Task: estimate the r2SCAN result for the Pd6 Zn1 Zr1 (101) surface [P4/mmm].
Answer: surface energy 1.79 J/m2

Q: What does r2SCAN give for the (110) surface plane of Ir₂(SO₄)₃ (iridium(III) sulfate) [Ia3̄d] (remark: may be polar)?
A: The surface energy is 1.21 J/m2.

Q: What does r2SCAN+rVV10 give for the Cl2 Se1 Tl4 (310) surface [I4̄2d]?
A: The surface energy is 0.32 J/m2.

Q: What does r2SCAN give for the Ba1 Na1 O6 Sn1 Ta1 (110) surface [F4̄3m]?
A: The surface energy is 1.38 J/m2.

Task: estimate the r2SCAN result for the Bi2 Ca2 O7 (101) surface [Pnma] (remark: may be polar).
Answer: surface energy 1.13 J/m2

Q: What does r2SCAN+rVV10 give for the (051) surface of OsIr2 [Immm]?
A: The surface energy is 3.48 J/m2.

Task: estimate the r2SCAN result for the B4 Be1 W4 (111) surface [Cmcm].
Answer: surface energy 2.47 J/m2

Q: What does r2SCAN+rVV10 give for the (213̄0) surface plane of AlAs (aluminium arsenide) [P6₃mc]?
A: The surface energy is 1.00 J/m2.

Task: estimate the r2SCAN result for the (10-12) surface of PrPtSb [P63mc].
Answer: surface energy 0.89 J/m2

Task: estimate the PBEsol result for the B1 Hf5 Ir3 (213̄1) surface [P6₃/mcm].
Answer: surface energy 2.13 J/m2

Q: What does r2SCAN give for the (100) surface of Li8Al [I4/mmm]?
A: The surface energy is 0.57 J/m2.

Task: estimate the r2SCAN+rVV10 result for the (211) surface plane of LiNO₃ (lithium nitrate) [P4₃32].
Answer: surface energy 0.25 J/m2

Q: What does r2SCAN give for the (011) surface of La2RhTaO7 [Imma]?
A: The surface energy is 1.27 J/m2.

Task: estimate the r2SCAN+rVV10 result for the Se1 Si1 Te1 (111̄) surface [Cc].
Answer: surface energy 0.56 J/m2

Q: What does r2SCAN give for the Ge2 O6 Ti1 (101) surface [Cc]?
A: The surface energy is 0.77 J/m2.

Q: What does r2SCAN give for the (001) surface of Cu6Se3S [Cmm2]?
A: The surface energy is 0.39 J/m2.

Task: estimate the r2SCAN+rVV10 result for the (100) surface of IrOsSbTeSeS [Pca21].
Answer: surface energy 1.41 J/m2

Task: estimate the r2SCAN result for the Cr2 Pt2 Rh1 (001) surface [I4/mmm].
Answer: surface energy 1.52 J/m2

Q: What does r2SCAN give for the Ni1 P1 Zn1 (100) surface [F4̄3m] (spin-unpolarized)?
A: The surface energy is 1.04 J/m2.

Task: estimate the r2SCAN result for the H1 O5 Rb5 Si1 (010) surface [C2/m].
Answer: surface energy 0.35 J/m2

Q: What does r2SCAN give for the As1 Ge1 Rh2 (111) surface [Pmn2₁]?
A: The surface energy is 1.56 J/m2.

Q: What does r2SCAN give for the Co2 Ge1 Mn2 Ni2 Sn1 (013) surface [Amm2]?
A: The surface energy is 1.56 J/m2.

Task: estimate the r2SCAN result for the Al1 La1 O6 Sr1 Ti1 (21̄1̄3) surface [R3].
Answer: surface energy 1.32 J/m2

Task: estimate the r2SCAN+U result for the Ge2 Mo1 O6 (102) surface [P4₂/mnm].
Answer: surface energy 1.31 J/m2

Task: estimate the r2SCAN result for the K1 Se8 V5 (201̄) surface [C2/m].
Answer: surface energy 0.26 J/m2

Q: What does r2SCAN give for the (312) surface plane of MgSO₄ (anhydrous magnesium sulfate) [I4₁/amd]?
A: The surface energy is 0.46 J/m2.

Task: estimate the r2SCAN result for the ordered Ni₂Ge₀.₅Si₀.₅ (001) surface [Pnma] (spin-unpolarized).
Answer: surface energy 1.83 J/m2

Q: What does r2SCAN give for the Co2 Cu1 Hf3 In1 Sb2 (130) surface [Imm2] (spin-unpolarized)?
A: The surface energy is 1.97 J/m2.

Task: estimate the r2SCAN result for the Cu8 In1 Sn1 Y2 (112) surface [P4̄m2].
Answer: surface energy 1.28 J/m2

Q: What does r2SCAN give for the (100) surface of AgCdGaTe3 [Cm] (remark: may be polar)?
A: The surface energy is 0.31 J/m2.

Task: estimate the r2SCAN result for the (010) surface plane of YAlO₃ (yttrium monoaluminate) [Pnma].
Answer: surface energy 1.68 J/m2

Task: estimate the r2SCAN result for the Li1 Mo1 O2 (001) surface [P1̄] (remark: may be polar).
Answer: surface energy 2.04 J/m2